Calculated properties

CdZnW2O8 [P2] was studied in GGA-PBEsol (remark: doubtful), where its directionally averaged hole effective mass (harmonic mean) equals 1.058 m_e.

InGaS<sub>3</sub> [R-3] (+0.75% axial strain in the [0001] direction) was studied in r2SCAN+D3(BJ), where its volume equals 20.0 Å³/atom.

Cu<sub>6</sub>SnSi [Pmm2] was studied in PET-OMAD-S (machine-learned potential), where its lowest ω<sub>opt</sub>(Γ) (< 0 if imaginary) equals 74.46 1/cm.

TiNbN2 [P4/mmm] (-0.75% biaxial strain in the (001) plane) was studied in PET-MAD-S 1.6 (machine-learned potential), where its volume equals 10.1 Å³/atom.

Mg<sub>2</sub>Pb [Fm-3m] (+1% axial strain in the [110] direction) was studied in GGA-PBE, where its electronic DOS in a window of about ±0.2 eV centered on the Fermi energy equals 0.101 states/eV per atom, its energy difference ΔE with respect to the unstrained lattice equals 0.791 meV/atom and its longitudinal stress in uniaxial tension (+) or compression (−) equals 0.476 GPa.

ThCr2Si2-type LaPd<sub>2</sub>As<sub>2</sub> ((001) biaxial strain, ε = +1%) was studied in GGA-PBE, where its electronic DOS in a window of about ±0.2 eV centered on the Fermi energy equals 0.311 states/eV per atom, its energy difference ΔE with respect to the unstrained lattice equals 1.294 meV/atom and its average in-plane stress (tensile positive) equals 0.983 GPa.

Measurements on BaTiO3 (Pm-3m) at ambient pressure find a band gap of 3.41 eV (thermal gap from high-temperature equilibrium conductivity (above 600 C), conductivity minimum vs PO2). Within GW (G0W0 from PBE), cubic BaTiO<sub>3</sub> (at p = 4 GPa) is found to have a calculated smallest valence-to-conduction band gap at the same k-point of 3.139 eV.

Within MACE-MPA-0+D3(BJ) (machine-learned potential), In<sub>4</sub>Se<sub>3</sub>S [P3m1] is found to have an elastic constant C<sub>44</sub> of 9.81 GPa.